Simulation summary

Compound & Case & Method & Remark & Result \\
\hline
α-cristobalite SiO2(101) with 4.9 Cl per nm² & reaction Cl* + BuSH → SBu* + HCl (BuSH = butanethiol), 1.63 nm² cell, gas at 10 Pa & transition-state theory on r²SCAN+rVV10 & not checked against measurements & Arrhenius activation energy of desorption of the gaseous product (250 °C) 0.26 eV; log10 of the prefactor of desorption of the gaseous product in s⁻¹ (250 °C) 14.9; log10 of the rate constant of desorption of the gaseous product in s⁻¹ (250 °C) 12.4 \\
a-HfO₂ slab with 6.7 surface OH per nm² & reaction O-H* + SiMe3(NEt2) → O-SiMe3* + HNEt2 (SiMe3(NEt2) = (diethylamino)trimethylsilane), in-plane cell area 1.19 nm², pressure of the gas 10 Pa & transition-state theory on HSE06-D3(BJ)//r²SCAN+rVV10 & not checked against measurements; one patch of a glass that a learned potential made & Arrhenius activation energy of desorption of the gaseous product (250 °C) 0.60 eV; log10 of the rate constant of desorption of the gaseous product in s⁻¹ (250 °C) 11.2 \\